{"formula": "paracostibite cobalt antimony sulfide", "xc": "r2SCAN", "bulk modulus B [GPa]": 122}
{"formula": "Ti8AlC4", "sg": "I4/m", "xc": "r2SCAN", "bulk modulus B [GPa]": 154}
{"formula": "orthorhombic CsMgH3", "xc": "r2SCAN", "bulk modulus B [GPa]": 21}
{"formula": "L21-Ni2TiAl", "xc": "r2SCAN", "bulk modulus B [GPa]": 181}
{"formula": "YAsTe", "sg": "Pnma", "xc": "r2SCAN", "bulk modulus B [GPa]": 68}
{"formula": "ZrNF", "sg": "R-3m", "xc": "r2SCAN", "bulk modulus B [GPa]": 48}
{"formula": "Cs3OBr", "sg": "P6_3/mmc", "xc": "r2SCAN+rVV10", "bulk modulus B [GPa]": 15}
{"formula": "BaCo5As3", "sg": "Cmcm", "xc": "r2SCAN", "bulk modulus B [GPa]": 87}
{"formula": "ThSiTe", "sg": "I4/mmm", "xc": "r2SCAN+rVV10", "bulk modulus B [GPa]": 81}
{"formula": "anti-Ruddlesden–Popper Ba4As2O", "xc": "r2SCAN", "bulk modulus B [GPa]": 42}
{"formula": "CuSbTe", "sg": "Pbcn", "xc": "r2SCAN", "bulk modulus B [GPa]": 51}
{"formula": "HfRhZn", "sg": "Cmcm", "xc": "r2SCAN", "bulk modulus B [GPa]": 166}